| crystal | symmetry | system | theory | remark | result | measured |
|---|---|---|---|---|---|---|
| BiSc₃Se₂Te₄ | - | nanosheet | PBE+SOC | doubtful | electron affinity 5.01 eV | - |
| In2Ga2SSe3 | P3m1 | As substituting for S, 1 in 4 | PBE+D3(BJ) | doubtful: the moment doesn't fit the electron count, so bands are partly filled on this k-mesh | net spin magnetization integrated over the cell 0.555 μB; largest on-site spin moment 0.056 μB | - |
| galena (PbS) | Fm-3m | Ga substituting for Pb, 1 in 16 | r2SCAN | doubtful | net spin magnetization integrated over the cell 0.407 μB; largest on-site spin moment 0.109 μB | - |
| TiSSe | No. 156 | nanosheet, 3L | PBE+D3(BJ) | - | cleavage energy 0.56 J/m^2 | - |
| Sn3ZnO4 | P-1 | - | r2SCAN | - | calculated VBM–CBM gap 1.34 eV | - |
| wurtzite AlAs | P63mc | neutral H interstitial, 36-atom cell, Al-rich | PBE | - | defect formation enthalpy ΔHf 1.80 eV | - |
| ordered AlP₀.₅As₀.₅(010) | No. 8 | 9.9 Å thick | PBE+D3 | doubtful: it includes the strain energy of another functional's geometry | surface energy per unit area 1.03 J/m^2 | - |
| NbWCN | Cm | (010) surface, 8.7 Å film | r2SCAN+SOC | - | mean density of states in a window of roughly ±0.2 eV centred on EF 0.476 states/eV per atom | - |
| FeB4 | Pnnm | (001) surface, 4.5 Å film | r2SCAN | doubtful | work function 5.42 eV | - |
| ordered GaHf₀.₅Zr₀.₅P₂F | No. 44 | - | PBEsol | - | mean Zr–neighbor distance (6 nearest neighbors) 2.626 Å | - |
| germanium monosulfide | - | antimony substituting for sulfur in a sheet, 6.25% Sb substitution | LDA | - | work function 4.95 eV | - |
| YPdGe | F-43m | (110) surface, 9.1 Å film | r2SCAN | doubtful | mean density of states in a window of roughly ±0.2 eV centred on EF 0.409 states/eV per atom | - |
| Fe₁₂Pt₃Pd | No. 139 | neutral platinum-site vacancy (site 2 of 2), 32-atom host supercell | r2SCAN | - | mean density of states in a window of roughly ±0.4 eV centred on EF 0.836 states/eV per atom; degree of spin polarisation around EF -70.57 %; net spin magnetization integrated over the cell 72.42 μB; largest on-site spin moment 3.029 μB | - |
| Ga₃N₂P | No. 156 | germanium substituting for gallium (site 3 of 6), 1 in every 18 substituted | LAK | - | mean density of states in a window of roughly ±0.4 eV centred on EF 0.100 states/eV per atom | - |
| K2NiF4-type potassium tetrafluoromanganate(II) | - | - | rSCAN | - | largest on-site spin moment 4.506 μB | ordered moment = 4.54 μB (K2NiF4 type, single crystal, for Mn, 4.2 K, neutron scattering) |
| ordered W₀.₅Mo₀.₅SSe | No. 6 | - | rev-vdW-DF2 | - | average volume per atom 19.2 A^3/atom | - |
| Ta2Mo2S5Te3 | Cm | Cl substituting for S (site 3 of 5), 1 in 10 | PBE+D3(BJ) | - | energy of substitution -0.20 eV | - |
| rutile hafnium oxide(100) | - | 9.7 Å thick | PBE | - | mean nearest-neighbour distance 2.008 Å; film thickness (nucleus to nucleus) 9.267 Å; shortest nearest-neighbor distance 1.982 Å | - |
| L12 AlCo₃ | - | - | EAM (force field) | - | average volume per atom 9.8 A^3/atom | - |
| ordered AlAs₀.₅Sb₀.₅(112̄0) | No. 160 | 14.6 Å thick | PET-MAD-S 1.6+D3(BJ) (machine-learned potential) | - | surface energy per unit area 0.79 J/m^2 | - |
| TiCrSb2 | P-3m1 | (10-10) surface, 10.5 Å film | PW91 | - | mean density of states in a window of roughly ±0.2 eV centred on EF 0.591 states/eV per atom; degree of spin polarisation around EF -6.85 %; largest on-site spin moment 3.064 μB | - |
| η2-AlCu | - | - | PBE | - | mean density of states in a window of roughly ±0.2 eV centred on EF 0.215 states/eV per atom | - |
| lanthanum orthoantimonate(010) | No. 60 | 12.9 Å thick | PBE0@PBE | - | ionization potential (IP) 6.89 eV | - |
| Ti₆Pt₇Al₁₆ | No. 225 | - | PBE | - | cell parameter a 12.24 Å | - |